## a-Al$_{20.3}$Y$_{9.2}$Hf$_{8.8}$O$_{61.8}$
r2SCAN+rVV10 results
remark: a learned potential made the glass; this method failed its lab check; its conductivities tend to be low
κ$_{AF}$(100 K): 0.402 W m-1 K-1
κ$_{AF}$(150 K): 0.586 W m-1 K-1
κ$_{AF}$(200 K): 0.728 W m-1 K-1
κ$_{AF}$(250 K): 0.833 W m-1 K-1
κ$_{AF}$(400 K): 1.01 W m-1 K-1
κ$_{AF}$(500 K): 1.06 W m-1 K-1